formula  space group  method  result
Hf5Mn4In  P4/mmm, #123  r²SCAN  maximum spin moment within an atomic sphere 3.44 μB
Y5Co2Ge  I4/mcm, #140  r²SCAN  maximum spin moment within an atomic sphere 1.38 μB; energy of the lowest competing magnetic order relative to the lowest altermagnetic order -63 meV per magnetic atom